| Formula | Symmetry | Method | Average DOS within approximately ±0.2 eV of the Fermi level [states/eV per atom] |
|---|---|---|---|
| MoPd4 | I4/mmm, #139 | r2SCAN+SOC | 0.940 |